r²SCAN+rVV10 predicts that a neutral Te vacancy (3-fold site) in SnSb2Te4 in R-3m (28-atom cell) has a mean outward relaxation of the nearest neighbours around the defect of -0.097 angstrom and a maximum host-atom displacement of 0.121 angstrom.

DFT (PBEsol) gives NbVTaTe₆ in Cm, No. 8 a formation energy per atom of -0.4 eV per atom.

BLYP predicts that a neutral H self-interstitial in α-potassium hydrogen difluoride (32-atom simulation cell, with respect to the elemental phases) (remark: doubtful: the cell's symmetry or starting geometry may have kept it from a lower structure) has an energy of formation of 4.2 eV.

vdW-DF-C09 predicts that In replacing W (site 1 of 2) in MoW₂NbS₈ in P3m1, No. 156 (site fraction 1/6) has an electronic density of states near the Fermi level (within about 0.4 eV) of 0.289 states/eV per atom.

DFT-LDA predicts that a 2D sheet of PbSn₃S₂Se₂ (remark: doubtful: it includes the strain energy of another functional's geometry) has an enthalpy of mixing from the two-dimensional end members Sn₂SSe and Pb₂SSe of the same structure type of 5.077 meV per atom.

In the lab, NiSi2 (Fm-3m) shows a work function of 5.03 eV. DFT-LDA gives a (1 1 1) slab of CaF2-type nickel disilicide (thickness t = 9.4 Å) a work function of 4.7 eV.

DFT (PBEsol) gives Ta replacing Hf in D023 hafnium trialuminide (site fraction 1/10) an electronic density of states near the Fermi level (within about 0.4 eV) of 0.291 states/eV per atom.

r2SCAN meta-GGA gives a (1 0 0) slab of CoThSi₃ in I4mm, No. 107 (thickness t = 6.2 Å) an electronic density of states near the Fermi level (within about 0.2 eV) of 0.548 states/eV per atom.

AM05 predicts that a neutral missing K atom (12-fold site) in NbK₃O₈ in I4̄2m, No. 121 (calculated in a cell of 24 atoms) has a net spin magnetic moment per cell of 1 μ_B and a maximum atom-resolved spin moment of 0.120 μ_B.

revPBE gives TaAlMg₂O₆ in Fm3̄m, No. 225 an electron effective mass m* of 0.32 m_e.

r²SCAN+D3(BJ) gives K₃RbSe₂Br₆Cl₆ in R3m, No. 160 a mass per unit volume of 3.348 g cm⁻³, an avg. NN distance r_NN of 2.689 angstrom, a lattice parameter a of 7.180 angstrom, a unit-cell parameter c of 35.09 angstrom, an average nearest-neighbor distance around K (CN = 9) of 3.532 angstrom and an average nearest-neighbor distance around Rb (CN = 9) of 3.540 angstrom.

DFT (PBE) predicts that SnSiGe2 in Pmn21 (remark: doubtful: so small a gap may close between the k-points) has a calculated band-gap energy of 0.0 eV.

SevenNet-l3i5 (machine-learned potential) gives a neutral Zn self-interstitial in ZnCd₅S₂Se₄ in P3m1, No. 156 (36-atom simulation cell, with respect to the elemental phases) an energy of formation of 1.3 eV.

DFT (PBE) gives InScAl2O6 in R3 an electron effective mass m* of 0.42 m_e.

r2SCAN meta-GGA gives Sn replacing Sb (site 2 of 3) in In₆PSb₅ in P3̄m1, No. 164 (dopant: Sn, 20%) a lattice parameter a of 4.169 angstrom, a unit-cell parameter c of 21.53 angstrom, a mean distance between the dopant and its 6 nearest neighbours of 3.101 angstrom and a change in average atomic volume of 0.182 %.

DFT (PBE) predicts that a (0 1 0) slab of RhSi (rhodium silicide) in P2₁/c, No. 14 (thickness t = 9.2 Å) has a work function of 4.5 eV.

In the lab, AlAs (F-43m) shows an ionisation energy of 6 eV. DFT-LDA predicts that the (110) surface of zinc-blende AlAs in F-43m (6.1 Å film) has a VBM depth below vacuum of 5.6 eV.

r2SCAN meta-GGA predicts that a (1 0 0) slab of byströmite (magnesium antimonate) (thickness t = 7.1 Å) has a conduction band minimum below the vacuum level of 6.2 eV.

DFT (PBEsol) gives a (112̄0) slab of AlCoO₃ in R3̄, No. 148 (thickness t = 7.2 Å) a VBM depth below vacuum of 5.9 eV.

DFT (PBE) predicts that a thin film exposing the (100) face of CuAl₂ (thickness ≈ 13 Å, Ir substituted for the outermost Cu) has an avg. NN distance r_NN of 2.583 angstrom, a z_max − z_min of the atomic positions of 11.38 angstrom and a separation between a replacement atom and the closest atom in the rest of the thin film of 2.528 angstrom.

r2SCAN meta-GGA predicts that a neutral missing Se atom in Zn₄S₃Se in Amm2, No. 38 (calculated in a cell of 48 atoms) has a calculated largest energy gap near the Fermi level of 2.323 eV and a calculated HOMO-LUMO energy gap ΔE_HL of 2.323 eV.

DFT (PBEsol) gives a (1 1 0) slab of β-mercuric sulfide (thickness t = 8.3 Å) a surface formation energy of 0.2 J/m².

PBE+D3 predicts that the (100) surface of Ga2Al3P2As3 in Imm2 (7.9 Å film) has a VBM depth below vacuum of 5.1 eV.

optB88-vdW predicts that the (110) surface of fcc Ir in Fm-3m (16.3 Å film) (remark: doubtful: it includes the strain energy of another functional's geometry) has a surface formation energy of 3.2 J/m².

PBEsol+D3(BJ) gives a neutral missing As atom (site 3 of 5) in Al₂Ga₃As₅ in R3m, No. 160 (40-atom simulation cell, with respect to the elemental phases) (remark: doubtful: it includes the strain energy of another functional's geometry) an energy of formation of 3.5 eV.

PET-OMAD-S (machine-learned potential) predicts that a neutral missing S atom in Cd₂STe in P3m1, No. 156 (-0.75% biaxial strain in the (0001) plane of the ordered structure, 36-atom supercell, referenced to the pure elements) has an energy of formation of 2.5 eV.

PBE+D3 gives a (0 1 0) slab of BaPSe₃ in P2₁/c, No. 14 (thickness t = 8.1 Å) a calculated band-gap energy of 0.1 eV.

revPBE predicts that MnNb in R3̄m, No. 166 has a calculated band-gap energy of 0.0 eV.

r²SCAN+D3(BJ) gives a sheet of 10H-PbI2 in P3m1 (1 layer) a cleavage energy of 0.2 J/m².

DFT (PBEsol) gives a (1 0 0) slab of CuPd₃ in I4/mmm, No. 139 (thickness t = 7.6 Å) an avg. NN distance r_NN of 2.641 angstrom, a vertical distance between the film's topmost and bottommost nuclei of 5.674 angstrom and a smallest interatomic separation of 2.601 angstrom.

DFT (PBEsol) predicts that a neutral missing B atom in AlBP₂ in R3m, No. 160 (calculated in a cell of 28 atoms) has a mean outward relaxation of the nearest neighbours around the defect of -0.299 angstrom and a maximum host-atom displacement of 1.731 angstrom.

PBE+D3 predicts that a neutral Se vacancy (site 1 of 3) in a sheet of Ga8Se7S (32-atom cell) has a conduction band minimum below the vacuum level of 4.4 eV.